Computed values

According to LDA, SnS-type monolayer SnS (initially polar structure relaxed at +4% armchair strain and fixed zigzag cell length) (remark: not checked against measurements) has a lattice parameter (armchair) of 4.189 Å, a unit-cell length along the zig-zag direction of 4.001 Å, a distance between the top and bottom atomic planes of 2.81 Å, an off-center displacement of the metal ions along the armchair axis of 0.267 Å, an in-plane P_2D of 243 pC/m and a metal-ion effective charge averaged over its polar off-centering of 4.8 e.
According to PBEsol, single-layer SnSe with the SnS-type structure (initially polar structure relaxed at +4% armchair strain and fixed zigzag cell length) (remark: not checked against measurements) has a lattice parameter (armchair) of 4.406 Å, a unit-cell length along the zig-zag direction of 4.237 Å, a distance between the top and bottom atomic planes of 2.70 Å, an off-center displacement of the metal ions along the armchair axis of 0.242 Å, an in-plane P_2D of 217 pC/m and a metal-ion effective charge averaged over its polar off-centering of 5.2 e.
At the r2SCAN level, an SnS-type monolayer of SnTe (at +4% strain along the armchair axis with the other axis held, relaxed from a polar start) (remark: not checked against measurements) shows a lattice parameter (armchair) of 4.877 Å, a unit-cell length along the zig-zag direction of 4.505 Å, a distance between the top and bottom atomic planes of 2.92 Å, an off-center displacement of the metal ions along the armchair axis of 0.410 Å, an in-plane P_2D of 326 pC/m and a metal-ion effective charge averaged over its polar off-centering of 5.4 e.